Within optB88-vdW, Ca5MgTe6 in P31m is found to have an electron band mass of 0.35 m_0.